formula & space group & system & theory & remark & result \\
\hline
In2Al5As4P3 & R3m & - & PET-MAD-S 1.6 (machine-learned potential) & without LO-TO splitting & highest Γ-point phonon frequency 439 cm⁻¹ \\
HfSn$_{2}$S$_{6}$ & P-3m1, trigonal & - & r2SCAN+D3(BJ) & - & min. optical phonon freq. at Γ (imag. as negative) 20.17 cm⁻¹ \\
zinc blende aluminum phosphide & F-43m, cubic & +3% biaxial (111) strain at constant perpendicular cell length & GFN1-xTB (tight binding) & - & elastic strain energy 18.50 meV per atom; ⟨σ$_{∥}$⟩ (tension positive) 4.348 GPa \\
La4Hg3Ga & R-3m & - & vdW-DF3-opt2 & - & ΔH$_{f}$ -0.54 eV per atom \\
MgCd$_{3}$Te$_{4}$ & I-42m, tetragonal & - & r2SCAN+rVV10+SOC & - & cell volume per atom 34.3 Å^3/atom \\
C$_{2}$SiGe$_{3}$ & Cm, monoclinic & - & PBEsol & without LO-TO splitting & highest Γ-point phonon frequency 966 cm⁻¹ \\
MgHg$_{2}$SSe$_{2}$ & Immm, orthorhombic & - & r²SCAN & - & ΔH$_{f}$ -0.53 eV per atom \\
PdPtBr6 & R-3 & - & PET-OMat-S (machine-learned potential) & - & C$_{44}$ 6.71 GPa; ν$_{H}$ 0.360; longitudinal wave velocity of the polycrystalline aggregate 2.358 km/s; polycrystalline shear wave velocity 1.103 km/s; elastic Debye temperature θ$_{D}$ 123.1 K \\
BaNbP$_{2}$O$_{8}$ & C2/m, monoclinic & uniaxial [100] strain of +1.5% & PBEsol & without LO-TO splitting & highest Γ-point phonon frequency 1156 cm⁻¹ \\
corundum-type V2O3 & R-3c & +1.6% uniaxial strain along [0001] & r²SCAN & without LO-TO splitting & highest Γ-point phonon frequency 561 cm⁻¹ \\
antimony selenobromide & R3m, rhombohedral & - & r2SCAN+D3(BJ) & without LO-TO splitting & highest Γ-point phonon frequency 216 cm⁻¹ \\
Nb$_{2}$Co$_{5}$Ni & Cmmm, orthorhombic & - & MACE-MPA-0 (machine-learned potential) & - & polycrystalline shear wave velocity 3.262 km/s; elastic Debye temperature θ$_{D}$ 468.5 K \\